Calculated properties

Formula & Space group & Functional & Result \\
\hline
Ce4AmO10 & I4/mmm & DFT-r2SCAN & saturation magnetization 0.29 T; spin polarization ratio at the Fermi level 100 % \\
Ca3AuZn3 & C2/m & DFT-r2SCAN & mean Bader basin volume V_Bader of Ca 16.0 Å³; mean Bader basin volume V_Bader of Au 31.8 Å³; mean Bader basin volume V_Bader of Zn 29.5 Å³ \\